{"formula": "α-cristobalite SiO2(101) with a single-silanol surface concentration of 4.9 × 10¹⁴ cm⁻²", "case": "reaction La-O-H* + Ti(OMe)4 → La-O-Ti(OMe)3* + MeOH (next cycle's ligand exchange; following O-H* + LaCp3 → O-La(C5H5)2* + CpH and then O-La(C5H5)2* + H2O → O-La(C5H5)(OH)* + CpH and then O-La(C5H5)(OH)* + H2O → O-La(OH)2* + CpH; the grafted La is bonded to two O and two OH of the surface), 1.63 nm² supercell", "xc": "transition-state theory on HSE06-D3(BJ)//r²SCAN+rVV10", "remark": "r2SCAN+rVV10 missed its lab check on barriers; the products lie above the transition state; the starting surface has a lower form", "log10 of the rate constant (s⁻¹) for reaction from the adsorbed state at 100 °C": 3.6, "log10 of the rate constant (s⁻¹) for reaction from the adsorbed state at 200 °C": 5.5, "log10 of the rate constant (s⁻¹) for reaction from the adsorbed state at 300 °C": 6.7, "log10 of the rate constant (s⁻¹) for reaction from the adsorbed state at 400 °C": 7.6}